Computed values

amorphous In-Zn oxide (In:Zn = 1:3), O atom (of a hydroxyl; neighbours Zn at 1.98 Å (which has 4 O), In at 2.17 Å (5 O), Zn at 2.33 Å (5 O); H at 0.996 Å; 1.0 Å from the defect) at interstitial H (charge +1; as a hydroxyl; nearest metals Zn at 2.5 Å, In at 2.6 Å, Zn at 2.6 Å, Zn at 2.6 Å and Zn at 2.6 Å) by HSE06 ΔSCF on r2SCAN geometries (remark: a learned potential made the glass; without the cell's charged background, about 0.2 eV higher per unit of positive charge) => O 1s core-level shift (CLS) from the mean O binding energy in the pristine film 1.79 eV
SiO2 on Si(110), O atom (bonded to 2 Si at 1.56 to 1.83 Å with an angle of 173°; 3.6 Å from the defect's centre; 3.5 Å into the amorphous SiO2 from the interface) at an O dangling bond (backed by one Si) (charge -1; 5.8 Å into the amorphous SiO2 from the interface) in a stack by HSE06 ΔSCF (remark: atoms' shifts narrowly missed their lab check; one small model of the interface; atoms move off their sites) => O 1s core-level shift with respect to the mean binding energy in the interior of a-SiO2 without the defect -2.60 eV
(100)-oriented orthorhombic Hf0.5Zr0.5O2 on amorphous SiO2, O atom (bonded to 2 Zr at 2.02 to 2.23 Å and 1 Hf at 2.11 Å; 3.0 Å from the defect's centre; 1.8 Å into the orthorhombic Hf0.5Zr0.5O2 from the interface) at an O vacancy (charge 0; 0.3 Å into the orthorhombic Hf0.5Zr0.5O2 from the interface) in a stack by HSE06 ΔSCF (remark: atoms' shifts narrowly missed their lab check; one small model of the interface; the alloy is an ordered stand-in) => core-level O 1s binding-energy shift (relative to the mean line inside the orthorhombic Hf0.5Zr0.5O2 without the defect) -0.09 eV
amorphous-phase InGaZnO4, O atom (neighbours Ga at 1.89 Å (which has 4 O), Zn at 1.96 Å (4 O), Zn at 1.99 Å (4 O), Zn at 2.00 Å (4 O)), defect-free, quenched sample 6 by r2SCAN ΔSCF (remark: not checked against measurements; a learned potential made the glass) => O 1s core-level shift (CLS) from the mean O binding energy in the pristine film 0.87 eV
dried a-SiO2 with strained, exposed Si atoms and 1.4 free OH groups per nm², O atom (bonded to C and Si, and to Si of the surface; O-C 1.44 Å, O-Si 1.92 Å, O-surface Si 1.75 Å) of intact adsorbed Si(nPr)(OMe)3, coverage 0.69 per nm² by PBEsol ΔSCF on r2SCAN+rVV10 geometries (remark: not checked against measurements; one small patch, and a learned potential made the glass; the surface is metastable, as it has a lower form) => core-level O 1s binding-energy shift (relative to O bonded to C and Si in gaseous Si(nPr)(OMe)3) 1.54 eV
bare RuAl(110) surface, O atom (bonded to C and Si) of intact adsorbed Si(OEt)4, coverage 1.00 per nm² by r2SCAN ΔSCF on r2SCAN+rVV10 geometries (remark: not checked against measurements; at best metastable, as a reacted form is lower) => core-level O 1s binding-energy shift (relative to O bonded to C and Si in gaseous Si(OEt)4, after adding the adsorbate-free surface's work function) -1.05 eV, initial-state part of the O 1s shift (relative to O bonded to C and Si in gaseous Si(OEt)4, after adding the adsorbate-free surface's work function) 0.90 eV, final-state (screening) part of the O 1s shift (relative to O bonded to C and Si in gaseous Si(OEt)4, after adding the adsorbate-free surface's work function) -1.95 eV
amorphous Al2O3 film with Mo(110) top and bottom electrodes and 6.2 × 10¹⁴ cm⁻² of extra oxygen, O atom (bonded to 1 Si at 1.64 Å and 2 Al at 1.82 to 1.95 Å; bonded to the added Si; 3.9 Å into the amorphous Al2O3 from the electrode's outer plane) at Si on Al's site (2.9 Å into the amorphous Al2O3 from the electrode's outer plane) in a stack by LAK ΔSCF on r2SCAN geometries (remark: atoms' shifts narrowly missed their lab check; one small model of the interface; the stack has a lower, rebuilt form; includes a wider rearrangement of the stack; the shift's zero is unsure by a few tenths of an eV) => O 1s BE shift (reference: mean peak position in defect-free amorphous Al2O3, 3–5.5 Å from the metal) 1.75 eV
monoclinic Ga2O3, carbon–gallium defect pair (C_O–Ga_i), charge +1, on the Ga site with 4 O at 1.84 to 1.87 Å and the O site with 3 Ga at 1.84 to 1.94 Å, atom: O with 4 Ga at 1.90 to 2.05 Å, 2.0 Å from the defect by r2SCAN ΔSCF (remark: such values missed their lab check) => O 1s binding energy shift with respect to the corresponding site in the pristine bulk 0.84 eV, O 1s binding energy minus its site-averaged value in the defect-free lattice 0.62 eV, O 1s initial-state CLS vs. the equivalent site in defect-free bulk 1.03 eV, final-state contribution to the O 1s core-level shift relative to the same site in the perfect crystal -0.19 eV
m-HfO2(001) on a-SiO2, O atom (bonded to 1 Si at 1.65 Å and 2 Hf at 2.11 to 2.27 Å; 2.4 Å from the defect's centre; 0.1 Å into the amorphous SiO2 from the interface) at an O vacancy (charge 0; 0.5 Å into the monoclinic HfO2 from the interface) in a stack by r2SCAN ΔSCF on HSE06 geometries (remark: atoms' shifts narrowly missed their lab check; one small model of the interface) => XPS binding-energy shift of O 1s from the same atom's defect-free value 0.02 eV
α-quartz GeO2, magnesium incorporated on the germanium sublattice, charge -2, atom: O with 1 Ge at 1.69 Å and 1 Mg at 1.93 Å, 1.9 Å from the defect by r2SCAN ΔSCF (remark: such values missed their lab check) => ΔEB(O 1s) relative to the perfect crystal -3.16 eV, initial-state contribution to the O 1s core-level shift relative to the perfect crystal -3.17 eV, screening contribution to the O 1s binding-energy shift with respect to the pristine crystal 0.01 eV
Ru(0001), with a full layer of H in fcc hollows, O atom (bonded to 3 Ru of the surface; accepting an H bond from O) of reacted O3 (split into H2O2 (with H2 from the slab, on Ru) and O (on Ru)), coverage 0.99 per nm² by r2SCAN ΔSCF on r2SCAN+rVV10 geometries (remark: not checked against measurements; other products may be lower) => O 1s binding energy shift relative to O bonded to O in gas-phase O3, after adding the work function of the adsorbate-free surface -6.93 eV, O 1s XPS shift, initial-state part (ref. O bonded to O in O3 gas, Φ of adsorbate-free surface added) -1.83 eV, final-state contribution to the O 1s core-level shift relative to O bonded to O in gas-phase O3 after adding the work function of the adsorbate-free surface -5.10 eV
monoclinic ZrO2 [P21/c], Ge on Zr's site next to interstitial O, charge 0, on the O site with 4 Zr at 2.15 to 2.27 Å, atom: O with 1 O at 1.44 Å, 1 Ge at 1.91 Å and 2 Zr at 2.26 to 2.66 Å, part of the defect by HSE06 ΔSCF on r2SCAN geometries (remark: such values missed their lab check) => O 1s binding energy minus its site-averaged value in the defect-free lattice 2.94 eV